amorphous Si0.45Mg0.29Al0.17B0.09O1.05N0.35 | r2SCAN with HSE06's shift (remark: a learned potential made the glass) | calculated Tauc gap 5.41 eV | refractive index at 633 nm 1.697
amorphous SiO2-B2O3-ZrO2 (22 mol% B2O3 and 11 mol% ZrO2, balance SiO2) | r2SCAN with HSE06's shift (remark: a learned potential made the glass) | calculated Tauc gap 6.01 eV | refractive index at 633 nm 1.509
amorphous ZrO2-PbO-TiO2 (27 mol% PbO and 23 mol% TiO2, balance ZrO2) | r2SCAN with HSE06's shift (remark: a learned potential made the glass) | calculated Tauc gap 3.76 eV | refractive index at 633 nm 2.291
amorphous Se52Sb40Ge8 | r2SCAN+rVV10 (remark: a learned potential made the glass) | density 5.182 g/cm³ | Young's modulus 21.0 GPa | mean coordination 2.66 | mean bond length 2.634 Å | formation energy -0.138 eV/atom
amorphous Si56Al44 oxide | r2SCAN+rVV10 (remark: a learned potential made the glass) | density 2.533 g/cm³ | Young's modulus 86.5 GPa | mean coordination of the cations 4.12 | mean bond length 1.696 Å | formation energy -3.02 eV/atom
amorphous Ga2O3-MgO-ZnO-GeO2 (33.8 mol% MgO, 20.3 mol% ZnO and 10.8 mol% GeO2, balance Ga2O3) | DFT (r2SCAN) (remark: a learned potential made the glass) | static dielectric constant 11.7
amorphous Ta37Al35La28 oxide | hybrid DFT (HSE06) (remark: a learned potential made the glass) | calculated gap with tail states 5.08 eV
amorphous H0.4N0.27Si0.25C0.08 (mass density 2.285 g cm⁻³) | r2SCAN+rVV10 (remark: a learned potential made the glass) | Young's modulus 127 GPa | mean bond length 1.770 Å | formation energy -0.546 eV/atom | pressure 2.6 GPa
amorphous Mg65Si35 oxynitride with 40% N | DFT (r2SCAN) (remark: a learned potential made the glass) | formation energy -2.099 eV/atom
amorphous S47Ge33Ga15As5 | hybrid DFT (HSE06) (remark: a learned potential made the glass) | calculated gap without tail states 2.11 eV
amorphous Sb40Se45Te10S5 | r2SCAN with HSE06's shift (remark: a learned potential made the glass; this method failed a lab check: Tauc gap, between like materials) | calculated Tauc gap 1.19 eV
amorphous Al2O3/B2O3-doped SiO2 (9 mol% Al2O3 and 3.4 mol% B2O3) | r2SCAN+rVV10 (remark: a learned potential made the glass) | density 2.239 g/cm³ | Young's modulus 65.8 GPa | mean coordination of the cations 3.95 | mean bond length 1.628 Å | formation energy -2.96 eV/atom
amorphous SiO2-SrO (26 mol% SrO, balance SiO2) | a learned potential | density 2.862 g/cm³ | number density 66.13 atoms/nm³ | mean coordination of the cations 4.682
amorphous ZrO2-TiO2-Bi2O3-Al2O3 (34.4 mol% TiO2, 8.3 mol% Bi2O3 and 2.8 mol% Al2O3, balance ZrO2) | r2SCAN with HSE06's shift (remark: a learned potential made the glass) | calculated Tauc gap 3.98 eV | refractive index at 633 nm 2.260
amorphous Ga2O3-SiO2-WO3 (34.2 mol% Ga2O3 and 26.8 mol% WO3, balance SiO2) | r2SCAN+rVV10 (remark: a learned potential made the glass) | density 4.281 g/cm³ | Young's modulus 51.2 GPa | mean coordination of the cations 4.38 | mean bond length 1.801 Å | formation energy -2.29 eV/atom
amorphous HfO2-Al2O3 (31.6 mol% Al2O3, balance HfO2) | r2SCAN+rVV10 (remark: a learned potential made the glass) | density 7.002 g/cm³ | Young's modulus 158 GPa | mean coordination of the cations 5.61 | mean bond length 1.989 Å | formation energy -3.51 eV/atom
amorphous ZnO-GeO2-WO3-In2O3 (26.8 mol% GeO2, 20.6 mol% WO3 and 3.1 mol% In2O3, balance ZnO) | r2SCAN+rVV10 (remark: a learned potential made the glass) | density 5.545 g/cm³ | Young's modulus 61.6 GPa | mean coordination of the cations 4.49 | mean bond length 1.911 Å | formation energy -1.85 eV/atom
amorphous Zn39Si30W20In11 oxide | DFT (r2SCAN) (remark: a learned potential made the glass) | static dielectric constant 8.55
amorphous Al70Si22Ti8 oxide | r2SCAN+rVV10 (remark: a learned potential made the glass) | density 3.059 g/cm³ | Young's modulus 127 GPa | mean coordination of the cations 4.54 | mean bond length 1.789 Å | formation energy -3.15 eV/atom
amorphous Ge0.2Te0.8 | r2SCAN with HSE06's shift (remark: a learned potential made the glass) | refractive index at 1550 nm 4.478
amorphous PbO/Bi2O3-doped TiO2 (15.8 mol% PbO and 5.3 mol% Bi2O3) | r2SCAN+rVV10 (remark: a learned potential made the glass) | density 5.381 g/cm³ | Young's modulus 87.8 GPa | mean coordination of the cations 5.77 | mean bond length 2.094 Å | formation energy -2.92 eV/atom
amorphous Si70B25Zr5 oxide | r2SCAN+rVV10 (remark: a learned potential made the glass) | density 2.271 g/cm³ | Young's modulus 51.4 GPa | mean coordination of the cations 3.80 | mean bond length 1.594 Å | formation energy -2.90 eV/atom
amorphous Si56Al32Zr12 oxide | r2SCAN+rVV10 (remark: a learned potential made the glass) | density 2.777 g/cm³ | Young's modulus 84.6 GPa | mean coordination of the cations 4.28 | mean bond length 1.747 Å | formation energy -3.08 eV/atom
amorphous Mg50Si50 oxide | r2SCAN with HSE06's shift (remark: a learned potential made the glass) | calculated Tauc gap 5.84 eV | refractive index at 633 nm 1.576
amorphous B0.64Si0.19Al0.17O1.48N0.08 | DFT (r2SCAN) (remark: a learned potential made the glass) | static dielectric constant 4.04
amorphous Te39Ge30As26Se5 | r2SCAN with HSE06's shift (remark: a learned potential made the glass; this method failed a lab check: Tauc gap, between like materials) | calculated Tauc gap 0.550 eV
amorphous Te42Ge29Si21Se8 | r2SCAN with HSE06's shift (remark: a learned potential made the glass) | refractive index at 1550 nm 3.780
amorphous Si53Y25Al22 oxide | r2SCAN with HSE06's shift (remark: a learned potential made the glass) | calculated Tauc gap 6.39 eV | refractive index at 633 nm 1.664
amorphous ZrO2-doped La2O3 (23 mol% ZrO2) | DFT (r2SCAN) (remark: a learned potential made the glass) | static dielectric constant 28.9
amorphous H0.42C0.23Si0.2N0.15 (mass density 2.481 g cm⁻³) | r2SCAN+rVV10 (remark: a learned potential made the glass) | Young's modulus 176 GPa | mean coordination 3.75 | mean bond length 1.747 Å | formation energy -0.270 eV/atom | pressure 13 GPa
amorphous C73H12Si10N5 at 2.919 g/cm³ | r2SCAN+rVV10 (remark: a learned potential made the glass) | Young's modulus 425 GPa | mean coordination 3.66 | mean bond length 1.592 Å | formation energy 0.380 eV/atom | pressure 14 GPa
amorphous B0.6N0.4 (mass density 2.853 g cm⁻³) | r2SCAN+rVV10 (remark: a learned potential made the glass) | Young's modulus 434 GPa | mean coordination 3.93 | mean bond length 1.596 Å | formation energy -0.621 eV/atom | pressure 3.1 GPa